First-principles data

IrNiSe4 [C2/m, No. 12], 2D slab, 2 monolayers | HSEsol | density of states within about 0.2 eV of the Fermi level: 0.424 states/eV per atom
TaW2Mo8 [C2/m], (001) surface, 11.9 Å film | HSE06 | density of states within about 0.2 eV of the Fermi level: 0.489 states/eV per atom
Ti3ZnAl (010) [Cmcm, No. 63], 10.3 Å slab | HSE06 | density of states within about 0.2 eV of the Fermi level: 1.073 states/eV per atom
CaLa2Zn (110) [P4mm, No. 99], 7.7 Å slab | r2SCAN+SOC | density of states within about 0.2 eV of the Fermi level: 1.091 states/eV per atom
beta-H2CoO2, 2D slab, 1-layer slab | r2SCAN | density of states within about 0.2 eV of the Fermi level: 0.984 states/eV per atom | spin polarisation near the Fermi level: -100 % | largest spin moment on one atom: 2.708 μB
Cu3Si2 (10-11) [R-3m, No. 166], 6.9 Å slab | PBEsol | density of states within about 0.2 eV of the Fermi level: 0.368 states/eV per atom
PtAuBi2 [R-3m, No. 166] | WC | density of states within about 0.2 eV of the Fermi level: 0.452 states/eV per atom | mean Fermi velocity: 9.043 10⁵ m/s
TiIrPt (10-10) [P63/mmc, No. 194], 11.3 Å slab | HSE06 | density of states within about 0.2 eV of the Fermi level: 0.421 states/eV per atom
SbNbSe4 [C2/m, No. 12], 2D slab, 2 monolayers | rev-vdW-DF2 (remark: doubtful: the cells may differ in a second way, such as a distortion that only some of them made, so their differences needn't come from the stated change) | density of states within about 0.2 eV of the Fermi level: 0.185 states/eV per atom
ScHf2N3 (10-10) [P-3m1, No. 164], 8.2 Å slab | SOGGA | density of states within about 0.2 eV of the Fermi level: 0.356 states/eV per atom
BaCrS2 [P4/nmm, No. 129] | r2SCAN+rVV10 | density of states within about 0.2 eV of the Fermi level: 0.148 states/eV per atom | spin polarisation near the Fermi level: 99.87 % | largest spin moment on one atom: 3.461 μB
TiV2Ir [Ama2, No. 40] | vdW-DF-C09 | density of states within about 0.2 eV of the Fermi level: 0.757 states/eV per atom
Fe4Ni (10-11) [R-3m, No. 166], 4.2 Å slab | BEEF-vdW | density of states within about 0.2 eV of the Fermi level: 1.084 states/eV per atom | spin polarisation near the Fermi level: -71.21 % | largest spin moment on one atom: 2.848 μB
Nb6Mo (100) [C2/m, No. 12], 15.3 Å slab | r2SCAN+SOC | density of states within about 0.2 eV of the Fermi level: 1.109 states/eV per atom
FeCr2Se4 (110) [C2/m, No. 12], 10.2 Å slab | r2SCAN | density of states within about 0.2 eV of the Fermi level: 0.438 states/eV per atom | spin polarisation near the Fermi level: 34.91 % | largest spin moment on one atom: 3.244 μB
PdCuAl2 [Fm-3m], (110) surface, 10.6 Å film | r2SCAN (remark: doubtful) | density of states within about 0.2 eV of the Fermi level: 0.282 states/eV per atom
Hf5CN4 (110) [C2/m, No. 12], 6.0 Å slab | r2SCAN+SOC | density of states within about 0.2 eV of the Fermi level: 0.316 states/eV per atom
Sc2NiIn [P4/mmm, No. 123] | MS0 | density of states within about 0.2 eV of the Fermi level: 0.561 states/eV per atom | mean Fermi velocity: 4.763 10⁵ m/s
Ti3MoIr2 [Cmmm], (100) surface, 10.9 Å film | LDA | density of states within about 0.2 eV of the Fermi level: 0.764 states/eV per atom
AgCuNiSn [Ama2], (010) surface, 8.9 Å film | r2SCAN (remark: doubtful) | density of states within about 0.2 eV of the Fermi level: 0.478 states/eV per atom
Nb2W2Mo [Fmm2], (110) surface, 6.5 Å film | r2SCAN | density of states within about 0.2 eV of the Fermi level: 0.967 states/eV per atom
Zr4C2TeSe (11-20) [P-6m2, No. 187], 6.9 Å slab | HSE06 | density of states within about 0.2 eV of the Fermi level: 0.397 states/eV per atom
Ta [Im-3m], (311) surface, 3.5 Å film | LDA | density of states within about 0.2 eV of the Fermi level: 1.479 states/eV per atom
Mn2Pt5Zn [Pbam], (100) surface, 8.1 Å film | PBEsol | density of states within about 0.2 eV of the Fermi level: 0.768 states/eV per atom | spin polarisation near the Fermi level: 21.32 % | largest spin moment on one atom: 4.029 μB